DFT results

We ran vdW-DF-cx on La₂OSeS [Pmn2₁] (remark: doubtful: it includes the strain energy of another functional's geometry) and found that its La₂OS₂–La₂OSe₂ mixing energy (Pnma endmembers as reference) is -5.044 meV/atom.
We ran PBE on La₄O₂Se₃S [Pmc2₁] (remark: doubtful: it includes the strain energy of another functional's geometry) and found that its La₂OS₂–La₂OSe₂ mixing energy (Pnma endmembers as reference) is 3.726 meV/atom.